Simulation summary

Crystal & Symmetry & Functional & Result & lab value \\
\hline
Bi2Al4O9 & Pbam & Boltzmann equation in r2SCAN & off-diagonal share of the lattice thermal conductivity at 300 K from r2SCAN Boltzmann transport 5.60 %; highest-to-lowest directional ratio of lattice thermal conductivity κ_l at 300 K obtained by solving the BTE with r2SCAN force constants 1.20; minimum over directions of the lattice thermal conductivity κ_l at 300 K from r2SCAN Boltzmann transport 7.89 W m-1 K-1; mean relative spectral width of the phonon modes at 300 K from Boltzmann transport theory at the r²SCAN level 1.24 %; average lattice thermal conductivity at 300 K (r2SCAN) 8.86 W m-1 K-1 & - \\
HfSi2O6 & C2/c & Boltzmann equation in r2SCAN & off-diagonal share of the lattice thermal conductivity at 300 K from r2SCAN Boltzmann transport 2.81 %; highest-to-lowest directional ratio of lattice thermal conductivity κ_l at 300 K obtained by solving the BTE with r2SCAN force constants 1.60; minimum over directions of the lattice thermal conductivity κ_l at 300 K from r2SCAN Boltzmann transport 8.45 W m-1 K-1; mean relative spectral width of the phonon modes at 300 K from Boltzmann transport theory at the r²SCAN level 1.11 %; average lattice thermal conductivity at 300 K (r2SCAN) 10.44 W m-1 K-1 & - \\
Ca3TeO6 & P21/c & Boltzmann equation in r2SCAN & off-diagonal share of the lattice thermal conductivity at 300 K from r2SCAN Boltzmann transport 15.97 %; highest-to-lowest directional ratio of lattice thermal conductivity κ_l at 300 K obtained by solving the BTE with r2SCAN force constants 1.09; smallest principal value of the lattice thermal conductivity tensor at 300 K calculated with the r²SCAN functional 3.17 W m-1 K-1; mean relative spectral width of the phonon modes at 300 K from Boltzmann transport theory at the r²SCAN level 2.94 %; Tr(κ_L)/3 at 300 K from DFT (r2SCAN) and the Boltzmann transport equation 3.35 W m-1 K-1 & - \\
BaGdCl5 & C2/c & Boltzmann equation in r2SCAN+rVV10 & off-diagonal share of the lattice thermal conductivity at 300 K from r2SCAN Boltzmann transport 27.88 %; mean relative spectral width of the phonon modes at 300 K from Boltzmann transport theory at the r²SCAN level 5.27 % & - \\
tetradymite (Bi2Te2S) & R-3m & Boltzmann equation in r2SCAN+rVV10 & off-diagonal share of the lattice thermal conductivity at 300 K from r2SCAN Boltzmann transport 5.00 %; highest-to-lowest directional ratio of lattice thermal conductivity κ_l at 300 K obtained by solving the BTE with r2SCAN force constants 3.46; lattice thermal conductivity along the least conductive direction at 300 K (dispersion-corrected r2SCAN) 0.79 W m-1 K-1; mean fractional phonon linewidth ⟨Γ/ω⟩ at T = 300 K from vdW-corrected r²SCAN 2.9 %; Tr(κ_L)/3 at 300 K from DFT (r2SCAN) and the Boltzmann transport equation 2.07 W m-1 K-1 & - \\
rhombohedral BaTiO3 & R3m & Boltzmann equation in r2SCAN & off-diagonal share of the lattice thermal conductivity at 300 K from r2SCAN Boltzmann transport 5.33 %; highest-to-lowest directional ratio of lattice thermal conductivity κ_l at 300 K obtained by solving the BTE with r2SCAN force constants 1.08; minimum over directions of the lattice thermal conductivity κ_l at 300 K from r2SCAN Boltzmann transport 6.95 W m-1 K-1; mean relative spectral width of the phonon modes at 300 K from Boltzmann transport theory at the r²SCAN level 2.52 %; average lattice thermal conductivity at 300 K (r2SCAN) 7.34 W m-1 K-1 & BaTiO3 (P4mm): thermal conductivity 0.048 W/(cm K) (polycrystal, 300 K) \\
hexagonal perovskite Ba5Ta4O15 & - & Boltzmann equation in r2SCAN & off-diagonal share of the lattice thermal conductivity at 300 K from r2SCAN Boltzmann transport 13.41 %; highest-to-lowest directional ratio of lattice thermal conductivity κ_l at 300 K obtained by solving the BTE with r2SCAN force constants 1.61; minimum over directions of the lattice thermal conductivity κ_l at 300 K from r2SCAN Boltzmann transport 2.41 W m-1 K-1; mean relative spectral width of the phonon modes at 300 K from Boltzmann transport theory at the r²SCAN level 1.94 %; average lattice thermal conductivity at 300 K (r2SCAN) 3.38 W m-1 K-1 & - \\
orthorhombic Sr2ScGaO5 & - & Boltzmann equation in r2SCAN & off-diagonal share of the lattice thermal conductivity at 300 K from r2SCAN Boltzmann transport 18.94 %; highest-to-lowest directional ratio of lattice thermal conductivity κ_l at 300 K obtained by solving the BTE with r2SCAN force constants 1.03; minimum over directions of the lattice thermal conductivity κ_l at 300 K from r2SCAN Boltzmann transport 3.05 W m-1 K-1; mean relative spectral width of the phonon modes at 300 K from Boltzmann transport theory at the r²SCAN level 3.25 %; average lattice thermal conductivity at 300 K (r2SCAN) 3.11 W m-1 K-1 & - \\
SnP2S6 & R3 & Boltzmann equation in r2SCAN+rVV10 & off-diagonal share of the lattice thermal conductivity at 300 K from r2SCAN Boltzmann transport 1.18 %; highest-to-lowest directional ratio of lattice thermal conductivity κ_l at 300 K obtained by solving the BTE with r2SCAN force constants 5.02; minimum over directions of the lattice thermal conductivity κ_l at 300 K from r2SCAN Boltzmann transport 1.51 W m-1 K-1; mean relative spectral width of the phonon modes at 300 K from Boltzmann transport theory at the r²SCAN level 1.17 %; Tr(κ_L)/3 at 300 K from DFT (r2SCAN) and the Boltzmann transport equation 5.55 W m-1 K-1 & - \\
RaSb2O6 & Cmcm & Boltzmann equation in r2SCAN & off-diagonal share of the lattice thermal conductivity at 300 K from r2SCAN Boltzmann transport 7.17 %; highest-to-lowest directional ratio of lattice thermal conductivity κ_l at 300 K obtained by solving the BTE with r2SCAN force constants 2.15; minimum over directions of the lattice thermal conductivity κ_l at 300 K from r2SCAN Boltzmann transport 4.26 W m-1 K-1; mean relative spectral width of the phonon modes at 300 K from Boltzmann transport theory at the r²SCAN level 1.30 %; average lattice thermal conductivity at 300 K (r2SCAN) 5.98 W m-1 K-1 & - \\
Cd2GeO4 & Pnma & Boltzmann equation in r2SCAN & off-diagonal share of the lattice thermal conductivity at 300 K from r2SCAN Boltzmann transport 11.21 %; r2SCAN anisotropy ratio (max/min) of the lattice thermal conductivity κ_L at 300 K 1.41; smallest principal value of the lattice thermal conductivity tensor at 300 K calculated with the r²SCAN functional 1.61 W m-1 K-1; mean phonon Γ/ω (r2SCAN, 300 K) 3.2 %; Tr(κ_L)/3 at 300 K from DFT (r2SCAN) and the Boltzmann transport equation 1.89 W m-1 K-1 & - \\
Ba3Hf2O7 & I4/mmm & Boltzmann equation in r2SCAN+rVV10 & off-diagonal share of the lattice thermal conductivity at 300 K from r2SCAN Boltzmann transport 9.34 %; highest-to-lowest directional ratio of lattice thermal conductivity κ_l at 300 K obtained by solving the BTE with r2SCAN force constants 1.89; minimum over directions of the lattice thermal conductivity κ_l at 300 K from r2SCAN Boltzmann transport 2.75 W m-1 K-1; mean relative spectral width of the phonon modes at 300 K from Boltzmann transport theory at the r²SCAN level 2.72 %; isotropically averaged lattice contribution to the thermal conductivity at 300 K (vdW-corrected r2SCAN) 4.4 W m-1 K-1 & - \\